Calculated properties

| crystal | space group | system | theory | result |
|---|---|---|---|---|
| orthorhombic Sc2Ge3Te | Cmcm, no. 63 | - | r²SCAN | area-averaged γ of the equilibrium crystal shape (ECS) 0.39 J/m²; dominant facet family's share of the equilibrium crystal shape (ECS) area 63 %; flatness of the minimum-surface-energy crystal shape 3.61; particle elongation (Gibbs–Wulff construction) 1.12; Wadell sphericity of the Wulff polyhedron 0.69; 5 nm particle formation energy -0.631 eV atom⁻¹ |
| monoclinic NaLaHf2S6 | C2/m, no. 12 | - | r²SCAN | area-averaged γ of the equilibrium crystal shape (ECS) 0.30 J/m²; dominant facet family's share of the equilibrium crystal shape (ECS) area 44 %; flatness of the minimum-surface-energy crystal shape 2.51; particle elongation (Gibbs–Wulff construction) 1.18; Wadell sphericity of the Wulff polyhedron 0.76; 5 nm particle formation energy -1.828 eV atom⁻¹ |
| Tb2Br3 | C2/m | - | r²SCAN+rVV10 | area-averaged γ of the equilibrium crystal shape (ECS) 0.26 J/m²; dominant facet family's share of the equilibrium crystal shape (ECS) area 45 %; flatness of the minimum-surface-energy crystal shape 1.62; particle elongation (Gibbs–Wulff construction) 2.85; Wadell sphericity of the Wulff polyhedron 0.73; 5 nm particle formation energy -1.692 eV atom⁻¹ |
| SrNiO3 | Pnma | - | r²SCAN | area-averaged γ of the equilibrium crystal shape (ECS) 0.95 J/m²; dominant facet family's share of the equilibrium crystal shape (ECS) area 50 %; flatness of the minimum-surface-energy crystal shape 1.08; particle elongation (Gibbs–Wulff construction) 2.47; Wadell sphericity of the Wulff polyhedron 0.83; 5 nm particle formation energy -1.849 eV atom⁻¹ |
| trigonal Nb2MoC3 | P-3m1, no. 164 | - | r²SCAN | area-averaged γ of the equilibrium crystal shape (ECS) 1.35 J/m²; dominant facet family's share of the equilibrium crystal shape (ECS) area 100 %; flatness of the minimum-surface-energy crystal shape 1; particle elongation (Gibbs–Wulff construction) 1; Wadell sphericity of the Wulff polyhedron 0.81; 5 nm particle formation energy -0.232 eV atom⁻¹ |
| Ba2Sc2SnSb | P4/nmm | - | r²SCAN+rVV10 | area-averaged γ of the equilibrium crystal shape (ECS) 0.58 J/m²; dominant facet family's share of the equilibrium crystal shape (ECS) area 48 %; flatness of the minimum-surface-energy crystal shape 2.11; particle elongation (Gibbs–Wulff construction) 1; Wadell sphericity of the Wulff polyhedron 0.83; 5 nm particle formation energy -0.677 eV atom⁻¹ |
| tetragonal Rb2ZnSiSe4 | I-42m, no. 121 | - | r²SCAN+rVV10 | area-averaged γ of the equilibrium crystal shape (ECS) 0.35 J/m²; dominant facet family's share of the equilibrium crystal shape (ECS) area 45 %; flatness of the minimum-surface-energy crystal shape 1; particle elongation (Gibbs–Wulff construction) 1.66; Wadell sphericity of the Wulff polyhedron 0.90; 5 nm particle formation energy -0.961 eV atom⁻¹ |
| cubic La6Sn2C | Fm-3m, no. 225 | face: (1 0 0) | r²SCAN | area-averaged γ of the equilibrium crystal shape (ECS) 0.72 J/m²; flatness of the minimum-surface-energy crystal shape 1; particle elongation (Gibbs–Wulff construction) 1; 5 nm particle formation energy -0.408 eV atom⁻¹; A({100})/A_total from the Wulff construction 15 % |
| orthorhombic RbKLi2Mn4As4 | Pmma, no. 51 | - | r²SCAN | area-averaged γ of the equilibrium crystal shape (ECS) 0.22 J/m²; dominant facet family's share of the equilibrium crystal shape (ECS) area 80 %; flatness of the minimum-surface-energy crystal shape 7.04; particle elongation (Gibbs–Wulff construction) 1.02; 5 nm particle formation energy -0.618 eV atom⁻¹ |
| cubic Cs2TlBiSe3 | P213, no. 198 | - | r²SCAN+rVV10 | area-averaged γ of the equilibrium crystal shape (ECS) 0.28 J/m²; dominant facet family's share of the equilibrium crystal shape (ECS) area 49 %; flatness of the minimum-surface-energy crystal shape 1; particle elongation (Gibbs–Wulff construction) 1; Wadell sphericity of the Wulff polyhedron 0.94; 5 nm particle formation energy -0.831 eV atom⁻¹ |
| monoclinic Ba3(O2)4 | P21/m, no. 11 | - | r²SCAN | area-averaged γ of the equilibrium crystal shape (ECS) 0.24 J/m²; dominant facet family's share of the equilibrium crystal shape (ECS) area 61 %; flatness of the minimum-surface-energy crystal shape 3.04; particle elongation (Gibbs–Wulff construction) 1.09; Wadell sphericity of the Wulff polyhedron 0.69; 5 nm particle formation energy -1.629 eV atom⁻¹ |
| hexagonal Sc2HfC2Br | P63/mmc, no. 194 | - | r²SCAN | area-averaged γ of the equilibrium crystal shape (ECS) 0.92 J/m²; dominant facet family's share of the equilibrium crystal shape (ECS) area 59 %; flatness of the minimum-surface-energy crystal shape 3.11; particle elongation (Gibbs–Wulff construction) 1; Wadell sphericity of the Wulff polyhedron 0.74; 5 nm particle formation energy -1.030 eV atom⁻¹ |
| rhombohedral Tl3Mo4O12 | R-3, no. 148 | - | r²SCAN+U | area-averaged γ of the equilibrium crystal shape (ECS) 0.25 J/m²; dominant facet family's share of the equilibrium crystal shape (ECS) area 79 %; flatness of the minimum-surface-energy crystal shape 1; particle elongation (Gibbs–Wulff construction) 3.32; 5 nm particle formation energy -1.722 eV atom⁻¹ |
| Ba4Te3 | R-3m | - | r²SCAN+rVV10 | area-averaged γ of the equilibrium crystal shape (ECS) 0.35 J/m²; flatness of the minimum-surface-energy crystal shape 1.15; particle elongation (Gibbs–Wulff construction) 1; 5 nm particle formation energy -1.616 eV atom⁻¹ |
| tetragonal CsBa3Nb4O13 | P4/mmm, no. 123 | - | r²SCAN | area-averaged γ of the equilibrium crystal shape (ECS) 0.49 J/m²; dominant facet family's share of the equilibrium crystal shape (ECS) area 66 %; flatness of the minimum-surface-energy crystal shape 3.82; particle elongation (Gibbs–Wulff construction) 1; 5 nm particle formation energy -2.992 eV atom⁻¹ |
| hexagonal LiInN | P63/mmc, no. 194 | - | r²SCAN | area-averaged γ of the equilibrium crystal shape (ECS) 0.85 J/m²; dominant facet family's share of the equilibrium crystal shape (ECS) area 48 %; flatness of the minimum-surface-energy crystal shape 1.65; particle elongation (Gibbs–Wulff construction) 1; Wadell sphericity of the Wulff polyhedron 0.83; 5 nm particle formation energy -0.256 eV atom⁻¹ |